Simulation summary

1. Hf2IrAu (P4/mmm, no. 123), 193Ir Mössbauer effect: r2SCAN ΔEQ(Ir) -1.23 mm/s, Vzz at the Ir nucleus -7.95 ×10²¹ V/m², asymmetry parameter η of the Ir EFG tensor 0.00
2. MgO (Fm-3m), C on Mg's site: r2SCAN with HSE06 band edges (remark: further charges may be stable) emission maximum assuming radiative electron capture by a center of charge +2 1.38 eV
3. Cu2Sb (P4/nmm): revTPSS cell length a 3.933 Å, c-axis length 6.073 Å; vs observed: a = 3.99, c = 6.09 Å (Cu2Sb type)
4. InAlP (In fraction 0.5)/AlAs0.6875P0.1875Sb0.125 heterojunction, coherently strained to (110)-oriented GaAs: HSE06 + SOC (remark: the electron barrier from the first layer into the second and hole barrier from the first layer into the second missed their lab checks) conduction band offset ΔEc (positive if lower in In0.5Al0.5P) -0.156 eV
5. Ca2MgIrO6 (C2/m, no. 12), 193Ir Mössbauer effect: r2SCAN ΔEQ(Ir) 0.38 mm/s, Vzz at the Ir nucleus 2.18 ×10²¹ V/m², asymmetry parameter η of the Ir EFG tensor 0.96
6. BaSiO3 (barium metasilicate) (P212121, no. 19), n-type carriers: r2SCAN + SOC peak τ-scaled power factor σS²/τ at 900 K under the constraint abs(S) ≥ 100 μV K⁻¹ 14 ×10¹⁰ W/(m K² s)
7. Si (elemental silicon), Gd_Si, in the growth that favours it most: r2SCAN with HSE06 band edges formation energy (charge +1, Fermi level at VBM) 3.91 eV
8. Co2Ni8Ge (C2/m, no. 12): r2SCAN + SOC m_orb(Co) for M ∥ [0.87 0 1] 0.086 μB
9. CsGeTaS5 (P-1, no. 2), hole transport: HSE06 + SOC peak τ-scaled power factor σS²/τ at 300 K 11 ×10¹⁰ W/(m K² s), peak τ-scaled power factor σS²/τ at 600 K 19 ×10¹⁰ W/(m K² s), peak τ-scaled power factor σS²/τ at 900 K 25 ×10¹⁰ W/(m K² s)
10. HfMnAu4 (C2/m, no. 12): r2SCAN + SOC magnetic anisotropy energy density 0.12 MJ/m³, MCA energy 0.078 meV per magnetic atom, magnetic anisotropy field HK 0.60 T, hardness parameter κ 0.79, theoretical maximum energy product 47 kJ/m³
11. ScCuAu (I4mm, no. 107): r2SCAN Vzz at the Au nucleus -17.9 ×10²¹ V/m²
12. LaSbO4 (lanthanum orthoantimonate) (P21/c, no. 14), W_Sb: r2SCAN with HSE06 band edges (remark: further charges may be stable) (+1/-1) charge transition level above the VBM 3.96 eV, (+1/-1) charge transition level below the CBM 1.00 eV
13. Cu2AuSiSe4 (I-42m), 197Au Mössbauer spectrum: r2SCAN ΔEQ(Au) 1.07 mm/s, Vzz at the Au nucleus 10.1 ×10²¹ V/m², asymmetry parameter η of the Au EFG tensor 0.00
14. Ba6PdAg (R-3, no. 148): r2SCAN Vzz at the Ba nucleus -7.11 ×10²¹ V/m², asymmetry parameter η of the Ba EFG tensor 0.32, magnitude of e²qQ/h at the Ba site 40.6 MHz, highest Ba NQR frequency 20.6 MHz, Vzz at the Pd nucleus 0.40 ×10²¹ V/m², asymmetry parameter η of the Pd EFG tensor 0.00
15. Ba6Au2HI3 (C2/m, no. 12), 197Au Mössbauer effect: r2SCAN+rVV10 ΔEQ(Au) -0.28 mm/s, Vzz at the Au nucleus -2.62 ×10²¹ V/m², asymmetry parameter η of the Au EFG tensor 0.15
16. PdAu2Bi (Pmmn, no. 59): r2SCAN Vzz at the Au nucleus 12.3 ×10²¹ V/m², asymmetry parameter η of the Au EFG tensor 0.22